Computed values

According to r2SCAN meta-GGA, an In atom (bonded to 5 O at 2.01 to 2.23 Å) in amorphous indium gallium zinc oxide with an atomic ratio of In:Ga:Zn = 4:2:3 (pristine, quenched model 4) (remark: such values missed their lab check, which had only other elements; a learned potential made the glass) has a quadrupole coupling C_Q of ¹¹⁵In of -229 MHz and a field-gradient asymmetry η of 0.56.
According to ωB97M-V/SMD//B3LYP-D4, the aqueous reaction H2O2 + Ge(OH)(GeH3)2(SiH3) → H2O + Ge(OH)(GeH3)2(OSiH3) (undissociated molecules at 1 mol/L in pure water, no explicit solvent) (remark: checked against only a few measurements) has a Gibbs energy of reaction at 25 °C of -444.4 kJ/mol and an electronic energy of reaction of -459.5 kJ/mol.
According to optB88-vdW//rev-vdW-DF2, the dissociation of adsorbed CH$_3$CC into adsorbed CH$_2$CC and H on Ni(111) (remark: not checked against measurements) has a reaction energy (each species adsorbed separately) of 0.24 eV.
According to transition-state theory on optB88-vdW//r²SCAN+rVV10, WCl5 adsorbed on SiOCH, modeled as methylated amorphous SiO$_2$ with 2.8 Si-CH$_3$ and 1.4 OH per nm² (1.45 nm² of surface per supercell) (remark: not checked against measurements; one patch of a glass that a learned potential made; the slab may have a lower form) has a Arrhenius activation energy of molecular desorption (250 °C) of 0.85 eV, a log10 of the rate constant of molecular desorption in s⁻¹ (150 °C) of 7.5, a log10 of the rate constant of molecular desorption in s⁻¹ (250 °C) of 9.4, a log10 of the rate constant of molecular desorption in s⁻¹ (350 °C) of 10.7 and a log10 of the rate constant of molecular desorption in s⁻¹ (450 °C) of 11.7.
According to r²SCAN+rVV10, the reaction HfCp(OMe)3 → HfC8H14O3(H)* (in which the surface's O-H bond parts, with what it took from the surface in brackets; HfCp(OMe)3 = (cyclopentadienyl)trimethoxohafnium) on amorphous Ta2O5 with 4.7 OH per nm² (1.27 nm² cell) (remark: this method missed its lab check on barriers; from a constrained structure, not a true saddle; includes a rearrangement of the surface; one patch of a glass that a learned potential made; the slab has a lower form) has an activation barrier (from the adsorbed state) of 0.23 eV.
At the r2SCAN meta-GGA level, S substituting for Ni at the (011) twin boundary in MnP-type NiSi (one solute atom per 0.66 nm²) (remark: not checked against measurements) shows a Rice-Wang change in the work of separation per solute atom (negative if embrittling) (solute left where the cleavage finds it) of -1.91 eV, a change in the work of separation per area (solute left where the cleavage finds it) of -0.46 J/m² and a free-surface segregation energy from a substitutional site in bulk NiSi (negative if bound) (solute left where the cleavage finds it) of -2.24 eV.
According to LC-ωPBE-D3(BJ)/SMD//B3LYP-D4, HF-mediated Si–N bond cleavage in the Si(NH$_2$)$_3$-NHSi(NH$_2$)$_3$ cluster model of SiN_x in water (associative pathway, 3 additional explicit waters, etchant concentration 1 mol/L) (remark: this method missed its lab check) has a Gibbs energy of the reactant complex relative to the separated reactants (25 °C) of -18.6 kJ/mol, a Gibbs energy of the first transition state relative to the separated reactants (Si-F forms, 25 °C) of 15.9 kJ/mol, a Gibbs energy of the first intermediate relative to the separated reactants (adduct, 25 °C) of -50.9 kJ/mol, a Gibbs energy of the second intermediate relative to the separated reactants (adduct, 25 °C) of -9.9 kJ/mol, a Gibbs energy of the third transition state relative to the separated reactants (H transfer, 25 °C) of -1.4 kJ/mol and a Gibbs energy of the third intermediate relative to the separated reactants (adduct, 25 °C) of -29.8 kJ/mol.
According to B2GP-PLYP-D3(BJ)//ωB97X-D3(BJ), the gas-phase dissociative electron attachment e⁻ + OsI4 → OsI3 + I⁻ (remark: not checked against measurements) has a thermochemical threshold energy at 0 K of -0.27 eV.
At the DFT (PBEsol) level, LuPd$_2$Si$_2$ [I4/mmm] (remark: not checked against measurements) shows an electron-phonon coupling constant λ of 0.416, a transport electron-phonon coupling constant λ_tr (along a) of 0.469, a transport electron-phonon coupling constant λ_tr (along c) of 0.412 and a logarithmic average phonon energy ω_log of 14.5 meV.
According to r²SCAN+rVV10, the ligand transfer F* + Hhfac → hfac* + HF, which hands hfac to the added Hf atom (originally bonded to 6 F) on HfF4(100) with one added HfF4 unit (1.52 nm² cell) (remark: this method missed its lab check on barriers; a lower path may exist) has an activation barrier (from the adsorbed state) of 0.86 eV, a transition-state energy (relative to the separated reactants) of -0.46 eV and a reverse barrier (from the adsorbed products) of 0.39 eV.
At the ωB97X-D3(BJ) level, the gas-phase protolysis Cu(acac)2 + HCOOH → Cu(HCOO)(acac) + Hacac (Hacac: acetylacetone (enol), acac: acetylacetonate) shows an activation entropy at 298 K and 1 bar (from separated reactants, doublet path) of -168.1 J/(mol K) and a zero-point contribution to the activation enthalpy (from separated reactants, doublet path) of 2.6 kJ/mol.
At the DFT (PBEsol) level, moly disilicide (MoSi$_2$) [I4/mmm] (C11b, (110)[1$\bar{1}$1] shear at constant hydrostatic stress σ$_h$ = 2 GPa (tensile), other σ$_{ij}$ relaxed, stress and strain referenced to the state under σ$_h$ alone) (remark: not checked against measurements) shows an ideal shear strength (first peak of the true stress) of 28.8 GPa and an engineering shear strain at the peak stress of 24.5 %.
At the r²SCAN+rVV10 level, wurtzite GaN co-doped with Mg (33.3% of cation sites) and Nb (16.7% of cation sites) (cell and ions relaxed to zero stress, single Ga$_{24}$Mg$_{16}$Nb$_8$N$_{48}$ SQS cell) (remark: not checked against measurements) shows a lattice constant a of 3.300 Å and a lattice constant c of 5.190 Å.
According to r²SCAN+rVV10//rev-vdW-DF2, the surface reaction Al(acac)I2(ads) → AlI$_2$(ads) + acac(ads) on Al$_3$Sc(111) with Al/Sc termination (acac: acetylacetonate) (remark: the same calculation in rev-vdW-DF2 missed its lab check) has an activation barrier from the adsorbed reactant of 0.85 eV and an energy of the transition state relative to the gas-phase reactant of -1.44 eV.
At the LDA on r²SCAN+rVV10 geometries level, a wurtzite-phase Al$_{0.67}$Sc$_{0.33}$N(0001) layer between two platinum (111) contacts held at the same potential (8 cation planes thick, ordered alloy with zigzag chains of the rarer cation, fcc Pt strained to fit the film, abrupt single-domain model, with 1/3 N removed for each outermost cation at its top interface, polarized toward the top interface) (remark: the same calculation in HSE06 missed its lab check; a band edge may be pinned at the Fermi level) shows an electron barrier (interface that the polarization points away from) of 1.31 eV, an electron barrier (interface that the polarization points toward) of 0.06 eV, a hole barrier (interface that the polarization points away from) of 1.09 eV and a hole barrier (interface that the polarization points toward) of 2.34 eV.
According to r2SCAN meta-GGA, the recoil ejection of SiF from the surface of a-Si$_3$N$_4$ with F and NH (rearranged structure) (outward momentum normal to the surface imparted to the entire SiF moiety, attached via 3 Si–N bonds with its Si lying 1.49 Å beneath the topmost atom, 1.16 nm² simulation cell, 0 K) (remark: not checked against measurements; a learned potential made the glass) has a frozen-atom removal energy (to take neutral SiF far away with every atom frozen) of 12.24 eV.
At the harmonic transition-state theory on optB88-vdW//rev-vdW-DF2 level, the reaction CHCHCHCC* → CHCHCH* + C2* on Si-terminated PtSi(011) (axes b < a < c) (remark: the same calculation in rev-vdW-DF2 missed its lab check on barriers; the surface itself rearranges) shows a log10 of the forward rate constant in s⁻¹ (200 °C) of -7.3, a log10 of the forward rate constant in s⁻¹ (300 °C) of -3.6 and a log10 of the forward rate constant in s⁻¹ (400 °C) of -1.0.
According to DFT-LDA, TiO$_2$ in its rutile form ((110) film clamped to the lattice of RhO2, space group Cmm2, the ideal rutile cell's axes a ≤ b) (remark: not checked against measurements; undoped rutile TiO2 comes out much too soft) has a mean polar displacement of Ti along a of 0.000 Å, a mean polar displacement of Ti along b of 0.000 Å and a mean polar displacement of Ti along c of 0.119 Å.
At the RPBE//rev-vdW-DF2 level, AlH$_3$(N(CH$_3$)$_3$)* decomposition to AlH$_3$* and N(CH$_3$)$_3$* on the aluminum-terminated (100) surface of RuAl shows an activation barrier from the adsorbed reactant of 0.61 eV and an energy of the transition state relative to the gas-phase reactant of -0.67 eV.
According to ωB97X-D3(BJ), gaseous Cu(OH)(Me-amd)⁺ (triplet, cation of: (N,N'-dimethylacetamidinato)(hydroxo)copper) (remark: a ground state's spin is unsure) has a Hirshfeld charge on the Cu atom of 0.64 e, a Hirshfeld charge on the hydroxo ligand of -0.20 e, a Hirshfeld charge on the N,N'-dimethylacetamidinato ligand of 0.56 e, a Hirshfeld spin population on the Cu atom of 0.58, a Hirshfeld spin population on the hydroxo ligand of 0.35 and a Hirshfeld spin population on the N,N'-dimethylacetamidinato ligand of 1.07.
At the r²SCAN+rVV10 level, the reaction Mo(CO)6 → Mo(CO)5* + CO at a full inhibitor layer of iodoethane (bound by EtI + H* → C2H5* + HI; 4.5 per nm²), less one molecule per cell, on a-Al$_2$O$_3$ slab with 7.2 surface OH per nm² (1.11 nm² of surface per supercell) (remark: not checked against measurements; an unconfirmed saddle; one patch of a glass that a learned potential made; the slab has a lower form) shows a transition-state energy (relative to the separated reactants) of 0.75 eV and an activation barrier (from the adsorbed state) of 1.34 eV.
At the HSE06 (relaxed in HSE06) level, H at an interstitial site in amorphous In-Ga-Zn oxide (In:Ga:Zn = 1:1:4 at. ratio) (sample #1, 156 atoms) (remark: a learned potential made the glass; the activation energy is too high, to judge by measurements) shows a long-range migration barrier from the deepest site (charge +1) of 1.19 eV.
According to B2GP-PLYP-D3(BJ)//ωB97X-D3(BJ), the gas-phase dissociative electron attachment e⁻ + OsBr4 → OsBr3⁻ + Br (remark: not checked against measurements; a ground state's spin is unsure) has a thermochemical threshold energy at 0 K of -0.16 eV.
At the ωB97X-D3(BJ) level, gaseous In(NH2)⁺ (doublet, cation of: amidoindium) shows a harmonic wavenumber (mode 1 of 6 in ascending order) of 212 cm-1, a harmonic wavenumber (mode 2 of 6 in ascending order) of 391 cm-1, a harmonic wavenumber (mode 3 of 6 in ascending order) of 440 cm-1, a harmonic wavenumber (mode 4 of 6 in ascending order) of 1543 cm-1, a harmonic wavenumber (mode 5 of 6 in ascending order) of 3427 cm-1 and a harmonic wavenumber (mode 6 of 6 in ascending order) of 3517 cm-1.
At the r²SCAN+rVV10 on rescaled PBEsol geometries level, the step edge parallel to [001] between (110) terraces of elemental tantalum (Ta) [Im$\bar{3}$m] (one atomic layer in height, derived from (310) without reconstruction, steps separated by terraces of width 4.6 Å) (remark: such dipoles came out smaller than the few measured ones) shows a step dipole moment per period (positive if it lowers the work function) of 0.466 D.
According to r²SCAN+rVV10, the reaction Si2H6(g) → SiH3* + SiH3* (dissociative adsorption; SiH3 goes to the Sb atom and SiH3 to the Si atom) at the two atoms of one dimer (bare Si and bare Sb) on otherwise H-covered Si(001)-2×1 (2.36 nm² cell) (remark: other bonds change too; the surface rearranged as it relaxed) has a zero-point correction to the activation barrier (from the start of the path) of -0.09 eV, a zero-point correction to the transition-state energy (relative to the separated reactants) of -0.07 eV and a zero-point correction to the reaction energy (from the separated reactants to the product) of 0.01 eV.
At the DFT (PBEsol) level, layered hexagonal GaN (layers constrained to be planar) doped with 18.8% Zn on the cation sublattice and charge-compensated by 6.25% vacancies on the N sublattice (cell and ions relaxed to zero stress, single Ga$_{39}$Zn$_9$N$_{45}$ SQS cell) (remark: not checked against measurements) shows an energy relative to the wurtzite phase of 339.4 meV per formula unit.
At the optB88-vdW//rev-vdW-DF2 level, single-atom Zn adsorbate on the Ru(0001) facet (remark: the same calculation in rev-vdW-DF2 missed its lab check) shows an adsorption energy (negative if bound) of -1.59 eV and a formation energy (against Zn(s)) of -0.53 eV.
At the ωB97X-D3(BJ) level, gaseous HfO2⁺ (doublet, cation of: hafnium dioxide) shows a zero-point energy of 0.112 eV.
According to PBE0-D3(BJ)//ωB97X-D3(BJ), ion-pair production in the gas phase (e + W(CF$_3$)Cl$_5$ → CF$_3$⁺ + WCl$_5$⁻ + e) (remark: not checked against measurements) has a thermochemical threshold energy at 0 K of 6.58 eV.
According to ωB97M-V without VV10//ωB97X-D3(BJ), gaseous Ge(OH)3 (name: trihydroxogermanium) (remark: not checked against measurements) has a mean static electronic polarizability of 6.88 Å³.
According to r²SCAN+rVV10, a capacitor at V = 0 (film: wurtzite AlN (0001), both electrodes: TiN (111) with Ti termination) (t$_{FE}$ = 12 cation layers, TiN (rock salt) strained to the FE, abrupt interfaces, single domain) (remark: not checked against measurements; sensitive to spin) has an electric displacement field in the film's middle of 136.4 μC/cm².